First-principles data

Sb on the S site (SbS) (site 1 of 3) in orpiment (As₂S₃) (P2₁/c) (1 in 24) was studied in HSE06+D3(BJ), where its computed energy gap between occupied and unoccupied states equals 1.095 eV, its net spin magnetic moment per cell equals 1 Bohr magnetons and its largest local magnetic moment (spin contribution) equals 0.501 Bohr magnetons.
The (001) surface of La3GeS2 (Immm) (6.3 Å film) was studied in DFT (PBEsol), where its work function Φ equals 2.4 eV.
Within HSE06 hybrid DFT, the SSe₂Y₂ (010) surface (Immm) (8.4 Å film) is found to have a computed E_gap of 2.3 eV.
Within DFT (PBEsol), the NiRhTaZn (100) surface (I4̄m2) (7.7 Å film) is found to have a surface energy per unit area of 2.5 J m⁻².
Within HSE06 hybrid DFT, As on the S site (AsS) in a sheet of S₂Ta (1 in 24) (remark: doubtful: the cells may differ in a second way, such as a distortion that only some of them made, so their differences needn't come from the stated change) is found to have a substitution energy of 1.1 eV.
Within r2SCAN meta-GGA, TiIrRhIn (I-4m2) is found to have a DOS within ~0.4 eV of EF of 0.314 states/eV per atom.
Within HSE06 hybrid DFT, Co₆GeMn₅ (Immm) is found to have a DOS within ~0.4 eV of EF of 0.309 states/eV per atom, an electron spin polarization in an energy window around EF of -17.18 % and a largest local magnetic moment (spin contribution) of 3.647 Bohr magnetons.
AlAs₅BGa₃ (Cm) was studied in HSE06 hybrid DFT, where its unit-cell parameter a equals 12.88 Å, its unit cell dimension b equals 3.877 Å, its c-axis length equals 9.541 Å, its crystal density equals 4.957 g/cm³, its mean NN distance equals 2.309 Å and its β (conventional cell) equals 119.0 °.
BC₂Mo₂Sc₂ (P1) was studied in DFT (PBEsol), where its enthalpy of formation equals -0.4 eV atom⁻¹.
A neutral Fe-on-Mn antisite in MnFeGa2 (P4/mmm) (32-atom cell) was studied in DFT (PBEsol), where its DOS within ~0.4 eV of EF equals 0.762 states/eV per atom, its electron spin polarization in an energy window around EF equals -54.98 %, its net spin magnetic moment per cell equals 33.1 Bohr magnetons and its largest local magnetic moment (spin contribution) equals 2.498 Bohr magnetons.
the Ge₂Lu₂Mg (100) surface (P4/mbm) (10.6 Å film) was studied in r2SCAN meta-GGA, where its mean NN distance equals 2.721 Å, its z_max − z_min of the slab's atomic positions equals 9.361 Å and its smallest interatomic separation equals 2.529 Å.
The (100) surface of Mg2ScCu (I4/mmm) (11.1 Å film) was studied in HSE06 hybrid DFT (remark: doubtful), where its DOS within ~0.2 eV of EF equals 0.488 states/eV per atom.